With r2SCAN with HSE06 band edges, we obtain for a Zr dopant on a C site in 4H-SiC (#186) (2a site, CN = 4 (Si), d_avg = 1.89 Å) (remark: less sure for a partly filled d or f shell; the host's gap may be too narrow) a transition level above valence band (+2/+1) of 1.72 eV, a transition level below conduction band (+2/+1) of 1.42 eV, a transition level above valence band (+1/0) of 2.52 eV, a transition level below conduction band (+1/0) of 0.61 eV, a transition level above valence band (0/-1) of 2.85 eV and a transition level below conduction band (0/-1) of 0.29 eV.

Calculations on a surface O atom (bonded to H and Si, and to Si of the adsorbate; donating an H bond to O; level with the adsorbate-free surface's top heavy atom) beside intact adsorbed SiF2 on α-cristobalite SiO2(101) with 4.9 single silanols per nm² (coverage 0.61 per nm²) with r2SCAN+rVV10 (remark: at best metastable, as a reacted form is lower) yield a bond length O-H of 0.98 Å, a bond length O-Si of 1.68 Å, a bond length O-Si (to the adsorbate) of 2.07 Å and a hydrogen-bond length from H to its acceptor (donated to O) of 2.24 Å.

With DFT-LDA, we obtain for wurtzite-type GaN with zinc substituted on 16.7% and zirconium on 16.7% of the cation sites (film orientation (0001), 0% biaxial strain, Ga32Zn8Zr8N48 simulation cell, one quasi-random structure) (remark: the same calculation in r2SCAN+rVV10 missed its lab check) an optical permittivity perpendicular to c of 6.58 and an optical permittivity along c of 6.76.

Calculations on tetraisopropoxohafnium adsorbed on OH-terminated a-MoO3 (4.1 OH/nm²) as a model for molybdenum native oxide (A = 1.46 nm² per cell) with r2SCAN+rVV10 (remark: includes a rearrangement of the surface; one patch of a glass that a learned potential made) yield a shortest distance from the molecule's O to the surface's Mo of 2.02 Å, a shortest distance from the molecule's Hf to the surface's O of 2.21 Å, an elongation of the molecule's most stretched Hf-O bond on adsorption of 19 % and a net Bader charge of the adsorbed molecule of 0.27 e.

With HSE06 (relaxed in HSE06), we obtain for an O vacancy holding one H in amorphous Ga-Zn oxide (Ga:Zn = 5:1) (mean over sites, Fermi level at the conduction band minimum, against ½O2 and ½H2) (remark: a learned potential made the glass; not checked against measurements) a formation energy (charge +1) of 4.15 eV and a formation energy (charge -1) of 4.28 eV.

Calculations on pseudomorphic Ni/Cu(111) (2 ML) with r2SCAN+rVV10 yield a work function of 4.85 eV, a shortest distance from the first layer to substrate Cu of 2.50 Å, a Bader charge per atom of the first layer of 0.03 e, a magnitude of the top layer's Hirshfeld spin moment per atom of 0.83 μB and a top layer's d-band centre relative to the Fermi level of -1.80 eV.

Calculations on gaseous RuClBr⁻ (quartet, anion of: bromochlororuthenium) with ωB97X-D3(BJ) yield a zero-point energy of 0.042 eV.

Calculations on an O atom (bonded to 2 In and 1 Zn; 3.63 Å from the defect) at an O vacancy (charge +2; the missing O was bonded to 1 Ga and 2 Zn; nearest metals Ga at 2.0 Å, Zn at 2.1 Å, Zn at 2.7 Å, Ga at 3.1 Å and Ga at 3.1 Å) in a-InGaZnO4 (cooling rate 3 K/ps) with r2SCAN meta-GGA (remark: not checked against measurements; a learned potential made the glass; the structure isn't a minimum in HSE06; includes a lasting rearrangement of the glass; without the cell's charged background, about 0.2 eV higher per unit of positive charge; with the core hole its sign may differ) yield an initial-state O 1s binding-energy shift (relative to its element's mean in the defect-free film) of -0.41 eV and an initial-state O 1s binding-energy shift (relative to the same atom without the defect) of -0.43 eV.